| compound | symmetry | system | method | remark | isotropic ¹⁷O hyperfine constant A_iso [MHz] | A_dip(¹⁷O) (A∥ = A_iso + 2A_dip) [MHz] | nuclear quadrupole coupling constant of ¹⁷O [MHz] | η | net unpaired spin inside the atomic Voronoi polyhedron [electrons] | N_s↑ − N_s↓ in the atom's PAW sphere [electrons] |
|---|---|---|---|---|---|---|---|---|---|---|
| θ-Al2O3 | C2/m | interstitial H next to interstitial H, charge -1, spin 1/2, about C1 symmetry, nucleus: O with 4 Al at 1.83 to 2.01 Å, 2.24 Å from the atom with the most spin | HSE06 | this charge is never the stable one | -26.2 | -5.31 | -1.03 | 0.20 | 0.030 | 0.003 |